Simulation summary

crystal  system  method  remark  result
interstitial Si near the interface of SiO2 on Si(001) (model 3)  2.3 Å into amorphous SiO2 from interface 1, bonded to 2 O + 2 Si at charge +2 and to 3 Si at charge -2  DFT-HSE06  one site in one model; its depth differs with its charge  total spin magnetic moment (q = -2) 0.00 Bohr magnetons; shortest interatomic distance from the Si atom to a bonded neighbor, Si, charge state -2 2.276 angstrom; IAO partial charge on Si (charge state -2) -0.32 e
interstitial H near the interface of ZrO2/SiO2 on Si(001)  d = 1.4 Å on the amorphous ZrO2 side of interface 3 (second SiO2/ZrO2 interface), 1-fold O-bonded in the +1 state, 2-fold Zr-bonded in the -1 state  DFT-HSE06  one site in one model  total spin magnetic moment (q = -1) 0.00 Bohr magnetons; d_min of the H atom (bond to Zr, q = -1) 1.973 angstrom; IAO partial charge on H (charge state -1) -0.30 e
one F atom on a free-standing h-BN sheet, one layer thick, with a Stone–Wales bond-rotation defect  incident from the upper side and resting where it lands, relaxed defect with inequivalent faces  HSE06-D3(BJ) on r2SCAN+rVV10 geometries  the atom heals the defect  total magnetization 1 Bohr magnetons; calculated band gap at Γ for a periodic sheet of 72 atoms 2.75 eV
one Cl atom on free-standing monolayer h-BN with a single B vacancy whose 3 rim atoms are replaced by O  at the transition state for passing through  RPBE-D3(0) on r2SCAN+rVV10 geometries  bonds of the sheet break open  total magnetization 1 Bohr magnetons